Simulation summary

ZnCuNb (P-6m2, No. 187), fixed NbIrZn cell
functional: r²SCAN
remark: without LO-TO splitting
highest zone-center phonon: 226 cm-1

B2CS (I-42d, No. 122)
functional: sX-LDA
calculated smallest direct gap: 1.850 eV

PdTeSe (Pmn21, No. 31)
functional: optB86b-vdW
density of states within about 0.2 eV of the Fermi level: 0.533 states/eV per atom
energy relative to the P3m1 structure: 58.22 meV/atom

MgIn2 (P-62m)
functional: PBEsol
resistivity at 300 K: 12.6 μΩ cm

PdCd3 (I4/mmm, No. 139)
functional: r²SCAN
resistivity from phonons at 300 K (in the basal plane): 6.497 μΩ cm
resistivity from phonons at 300 K (along c): 9.397 μΩ cm
electron-phonon coupling constant λ: 0.332
electrons' mean free path at 300 K: 15.47 nm

Li2NaCsTe2 (P4mm, No. 99)
functional: PET-OMat-S (machine-learned potential)
volume: 33.2 Å³/atom

In3AlAs2Sb2 (Pmm2)
functional: HSE06
calculated smallest direct gap: 0.401 eV

ordered AlAs0.8Sb0.2 (I-4, No. 82), -1.6% strain applied along the [001] axis
functional: SCAN
calculated smallest direct gap: 2.103 eV

SnCuCa (P4/nmm, No. 129)
functional: HISS+SOC
density of states within about 0.2 eV of the Fermi level: 0.411 states/eV per atom

Mg2SO (Cmmm, No. 65), +1.8% shear, axes [010] and [100]
functional: PET-OMAD-S+D3(BJ) (machine-learned potential)
energy relative to the unstrained cell: -0.113 meV/atom
shear stress: 0.020 GPa

PbSnCa6NF (F-43m, No. 216)
functional: revTPSS
formation energy: -1.28 eV/atom

ZnCdTl2F6 (P4/mmm, No. 123)
functional: SCAN+rVV10
calculated band gap: 4.00 eV

AlBr2I (P-1)
functional: HSE06+D3
lowest optical phonon at the zone centre (negative if imaginary): 18.52 cm⁻¹

ordered In0.5Al0.5Sb (R3m, No. 160)
functional: PBEsol on HSE06 bands + spin-orbit coupling
remark: doubtful
hole mobility at 300 K (in the basal plane): 1163 cm²/(V s)
hole mobility at 300 K (along c): 284.4 cm²/(V s)
hole mobility at 300 K (in the strained plane, on average): 1163 cm²/(V s)
hole mobility at 300 K (normal to the strained plane): 284.4 cm²/(V s)
experimental value: In0.5Al0.5Sb (alloy, F-43m): hole mobility = 80 cm²/(V s) (298 K); In0.5Al0.5Sb (alloy, F-43m): hole mobility = 80 cm²/(V s) (298 K, p-type)

TaBa3N3 (Cmcm, No. 63)
functional: LDA
electron effective mass: 0.36 m_e

CuNb4Sc (P4/mmm, No. 123)
functional: PBEsol
volume: 17.2 Å³/atom